DFT results

When Rh2Ir2ZrY3 [P4mm] (superlattice period 2 + 2) is calculated with PET-OMAD-S (machine-learned potential), the bulk modulus is 131 GPa.